Simulation summary

unmodified (-111) face of monoclinic-phase HfO2, ligand transfer O* + PCl3 → O-PCl2* + Cl*, which hands Cl to a top Hf atom (originally bonded to 6 O), 1.31 nm² cell
functional: r²SCAN+rVV10
remark: the ligand ends on another atom
Cl-Hf distance in the product between the atoms that were meant to bond: 5.44 Å
length of the new P-O bond in the product: 1.57 Å